Computed values

With rev-vdW-DF2//r²SCAN+rVV10, we obtain for the reaction H2O(g) → OH* + H* (dissociative adsorption; OH goes to the Ga atom and H to the As atom) at two bonded surface atoms (bare Ga and bare As) on clean GaAs(110) surface (1.35 nm² simulation cell) (remark: not checked against measurements) an E_ads before reaction (negative = bound) of -0.80 eV, a reaction energy relative to the separated reactants of 0.08 eV and an E(product, best site found) − E(separated reactants) of -0.35 eV.

With RPBE//r²SCAN+rVV10, we obtain for the removal of one surface atom as Nb(g) on F/Nb(110) with 6.5 F atoms nm⁻² adsorbed on the originally clean surface (in-plane supercell area: 0.92 nm2) (remark: not checked against measurements; an upper bound) an energy required for removal at the least strongly held site found, any ligands being taken from the surface of 7.35 eV.

With transition-state theory with Eckart tunneling on ωB97M-V//ωB97X-D3(BJ), we obtain for the gas-phase silylation NbH3Cp2 + Si2H6 → NbH2(SiH3)Cp2 + SiH4 (remark: not checked against measurements) a log10 of the per-collision reaction probability at 100 °C in the high-pressure limit of -32.8, a log10 of the per-collision reaction probability at 200 °C in the high-pressure limit of -27.0, a log10 of the per-collision reaction probability at 300 °C in the high-pressure limit of -23.2 and a log10 of the per-collision reaction probability at 400 °C in the high-pressure limit of -20.5.

With HSE06 hybrid DFT, we obtain for the boron–vacancy complex (BSi–VO) in hafnon (HfSiO4) (charge 0, spin 1/2, about Cs symmetry, nucleus: O with 1 B at 1.39 Å and 2 Hf at 2.25 Å, 4.42 Å from the atom with the most spin) a ¹⁷O principal hyperfine coupling constant (smallest in magnitude) of -4.00 MHz, an intermediate-magnitude principal value of the ¹⁷O hyperfine tensor of -4.04 MHz, a ¹⁷O A-tensor eigenvalue of largest magnitude of -14.0 MHz and a core correction A1c to the ¹⁷O Fermi-contact hyperfine coupling of 2.04 MHz.

Calculations on the fluorine–yttrium complex (FO–YHf) in monoclinic HfO2 (P21/c) (charge -1, spin 1/2, on the O site with 3 Hf at a mean 2.08 Å, about C1 symmetry, nucleus: Hf with 7 O at 2.04 to 2.26 Å, 5.65 Å from the atom with the most spin) with HSE06 hybrid DFT yield a spin-up minus spin-down electron count in the atom's Voronoi cell of 0.010 electrons, a net s-electron spin within the atom's projector augmented-wave sphere of 0.001 electrons and a d-projected spin magnetization within the atom's PAW sphere of 0.009 electrons.

Calculations on C trapped at a vacancy of Nb in Nb2N (P-31m) (C next to 5 Nb and 2 N) with r2SCAN meta-GGA (remark: rough, from a coarse k-mesh) yield a V_rel of -0.3 Å³.

Calculations on the band of the Si-O stretch of OH bonded to Si (mixed with the bend of OH bonded to Si; motion of the slab's own bonds; 5 modes per cell) at the reacting site before the step O-SiMe3* + AlMe3 → O-AlMe2* + SiMe4 (earlier: SiMe3(NMe2) binds at O-H and loses NMe2 as HNMe2) on hydroxylated α-cristobalite SiO2(101) (single silanols, 4.9 OH/nm²) (slab model with a cell area of 1.6 nm²) with r²SCAN+rVV10 (remark: such values missed their lab check in r2SCAN+rVV10) yield a lowest harmonic normal-mode frequency within the band of 894 1/cm and a highest harmonic frequency in the band of 976 1/cm.

Calculations on a Ta atom (in Cl4Ta; bonded to 4 Cl, and to 3 Pt of the surface) of the adsorbed product of the step TaCl5 → TaCl4* + Cl* on clean (111) surface of platinum (at a coverage of 0.94/nm²) with r²SCAN ΔSCF on r²SCAN+rVV10 geometries (remark: not checked against measurements; the program warned about the relaxation's electronic state; the product may have lower forms; less sure for a transition metal in a compound) yield a Ta 4f7/2 BE shift from Ta with 5 bonded Cl neighbors in TaCl5 vapor (WF of the adsorbate-free surface added) of -3.30 eV, an initial-state Ta 4f7/2 binding energy shift (vs. Ta bound to 5 Cl in gaseous TaCl5, work function of the adsorbate-free surface added) of -0.47 eV and a final-state (FS) term of the Ta 4f7/2 CLS (ref. Ta bound to 5 Cl in TaCl5 gas, adsorbate-free surface WF added) of -2.83 eV.

With PBEsol on HSE06 geometries, we obtain for Si on C's site next to vanadium (V, which isn't a vacancy) on Si's site in 4H-SiC (P63mc) (4H polytype, charge 0, spin 1/2, on the quasi-cubic site of C and the quasi-cubic site of Si, about C1 symmetry, nucleus: V with 4 C at 1.90 to 2.40 Å and 2 Si at 2.28 to 2.61 Å, part of the defect and with the most spin) (remark: transition-metal guests' couplings missed their lab check; the orbital term is left out, and may be large) an isotropic part of the ⁵¹V A tensor of -51.0 MHz and an axial anisotropy (A∥ − A_iso)/2 of the ⁵¹V hyperfine tensor of -68.2 MHz.

With r2SCAN meta-GGA, we obtain for rhodium incorporated on the zirconium sublattice (RhZr) in monoclinic ZrO2 (P21/c) (remark: the spin is unsure) a N_unpaired (q = -5) of 0.0.

Calculations on a vacancy on O's site in ZnInGaO4 (R3m) (ordered model, (1 Ga + 3 In)-coordinated O site, charge +2, no free-carrier scattering, 1e20 defects/cm³) with PBEsol (partly with r²SCAN force constants) + T-matrix and Boltzmann transport (remark: the same calculation in r2SCAN missed its lab check on dopants that give free carriers; the defect's scattering is probably a little low; the real, disordered material conducts heat much less well; a lower structure may have been missed; this charge state may not be the stable one) yield an average inverse phonon lifetime due to defects at 0.5 THz of 0.031 ns⁻¹, an average inverse phonon lifetime due to defects at 1 THz of 0.52 ns⁻¹ and an average inverse phonon lifetime due to defects at 1.5 THz of 2.7 ns⁻¹.

With harmonic transition-state theory on RPBE//rev-vdW-DF2, we obtain for the formation of Co(acac)2* + acac* from Co(acac)3* on Co(0001) (acac: acetylacetonate) (remark: close to its periodic image, so may depend on the cell's size; it probably has a faster way to split; no saddle, and the path may rise further) a lg(k_rev/s⁻¹) at 300 °C, site-normalised, unit coverages of 12.1 and a log10 of the probability of reaction per surface impingement from the gas at 300 °C of -26.4.

With harmonic transition-state theory on r²SCAN+rVV10//rev-vdW-DF2, we obtain for SiH3CH3* dissociation to SiH2CH3* + H* over Si-precovered, Si-terminated tetragonal MoSi2(112) (16.9 adatoms/nm²) (periodic surface cell of 1.24 square nanometres) (remark: the same calculation in rev-vdW-DF2 missed its lab check on clean surfaces' barriers; the layer has a lower arrangement that the search missed; the surface itself rearranges; counts from the reactant's rearranged layer) a log10 of the probability of reaction per surface impingement from the gas at 300 °C of -3.1.

Calculations on the carbon–fluorine complex (CO–FO) in corundum (Al2O3) (charge 0, spin 1/2, about C1 symmetry, nucleus: Al with 4 O at 1.79 to 1.98 Å and 1 C at 1.93 Å, 1.93 Å from the atom with the most spin) with PBEsol on HSE06 geometries yield an e²qQ/h of ²⁷Al of -13.7 MHz and a spin-up minus spin-down electron count in the atom's Voronoi cell of 0.020 electrons.

Calculations on a Zn atom (bonded to 4 O; 2.67 Å from the defect) at interstitial H (charge -1; as H on metal; nearest metals Zn at 1.8 Å, Zn at 1.8 Å, Zn at 2.5 Å, Zn at 2.7 Å and In at 3.0 Å) in amorphous In-Ga-Zn oxide (In:Ga:Zn = 1:1:2) with r2SCAN meta-GGA (remark: such values missed their lab check; a learned potential made the glass; usually not the lowest form at this charge) yield a ⁶⁷Zn quadrupole coupling constant (C_Q) of -20.2 MHz and an EFG asymmetry parameter η of 0.47.

Calculations on the reaction cyclo[CCCHCHCHCH]* → cyclo[CCCCHCHCH]* + H* on Rh(100) with RPBE//rev-vdW-DF2 yield a forward activation barrier from the adsorbed reactant of 1.67 eV.

With r²SCAN-D4//ωB97X-D3(BJ), we obtain for gaseous InO (name: indium monoxide) (remark: not checked against measurements; this method's vertical and adiabatic electronic energies are in an impossible order, so at least one is poor) a first vertical ionization energy of 9.01 eV and an adiabatic ionization energy (AIE) with the cation as a loose complex of fragments of 9.13 eV.

With CCSD(T)//ωB97X-D3(BJ), we obtain for the gas-phase dissociative electron attachment e⁻ + PMe2(OtBu) → PMe(OtBu) + CH3⁻ (remark: not checked against measurements) a reaction threshold energy from thermochemistry at 0 K of 2.98 eV.

Calculations on an H atom (neighbours Ga at 1.62 Å (which has 3 O), Zn at 1.82 Å (3 O); nearest O at 2.81 and 2.84 Å) at an O vacancy holding one H (charge 0; as H on metal; the missing O was bonded to 1 Ga and 3 Zn; nearest metals Ga at 1.7 Å, Zn at 2.0 Å, Zn at 2.8 Å, Zn at 3.1 Å and Ga at 3.5 Å) in amorphous gallium-zinc oxide (1:2 Ga:Zn) with LAK on r²SCAN geometries (remark: not checked against measurements; a learned potential made the glass; the structure isn't a minimum in HSE06; it may ionize in a larger cell; this form is never the stable one in HSE06) yield an isotropic part of the ¹H hyperfine tensor of 4.8 MHz, a smallest-magnitude principal value of the ¹H hyperfine tensor of 3.7 MHz, a principal value of A(¹H) with the second-largest magnitude of 3.8 MHz and a largest-magnitude principal value of the ¹H hyperfine tensor of 6.9 MHz.

With RPBE//r²SCAN+rVV10, we obtain for Ge(111), with one H on each top Ge atom, after adsorbing 0.8 HCl per nm² (1.25 nm² cell) (remark: a rebuilt layer, which a real surface needn't reach; r2SCAN+rVV10 missed its lab check on level shifts) a shift of the vacuum level from the unmodified surface, relative to the potential deep in the slab of 0.50 eV.

Calculations on volume diffusion of magnesium in copper with DFT (PBEsol) (remark: the same calculation in r2SCAN missed its lab check) yield an activation enthalpy of diffusion, including any defect formation enthalpy of 1.88 eV.

With r²SCAN+rVV10, we obtain for the removal of one surface atom as RuF4(g) on F/Ru(10-10) with 26.2 F atoms nm⁻² adsorbed on the originally clean surface (in-plane supercell area: 0.92 nm2) (remark: not checked against measurements; a rebuilt layer, which a real surface needn't reach; an upper bound; its electronic state is in doubt) an energy required for removal at the least strongly held site found, any ligands being taken from the surface of 2.70 eV.

With optB86b-vdW on r²SCAN geometries, we obtain for vacancy-mediated migration of hafnium in RuTi (Pm-3m) (begun from Hf on an Ru site and an Ru vacancy, lowest pair configuration with Hf relocated to an Ti site) (remark: the same calculation in r2SCAN missed its lab check; a structure wasn't relaxed in its final electronic state; may not be converged with the cell's size; an upper bound) an activation energy for diffusion with a frozen-in vacancy concentration of 3.63 eV.

With r²SCAN+rVV10 on rev-vdW-DF2 geometries, we obtain for an ordered monolayer of the thiol C11H24S (R-SH → RS* + ½ H2, R = undecyl) on (111) face of bare aluminum (2-molecule cell, 4.15 molecules/nm²) (remark: this kind of calculation missed its lab check; such changes were mostly too negative; a thicker slab binds a little more weakly) a work function change upon coating of -0.91 eV.